Formula & System & Functional & Remark & Spin density integrated over the atom's Voronoi cell [electrons] & net p-electron spin within the atom's projector augmented-wave sphere [electrons] \\
\hline
silicon & zinc interstitial (Zn$_{i}$), charge +1, spin 1/2, about Td symmetry, nucleus: Si with 4 Si at 2.35 to 2.36 Å, 9.73 Å from the atom with the most spin, mean of 12 alike & HSE06 & probably depends on the cell's size & 0.004 & 0.001 \\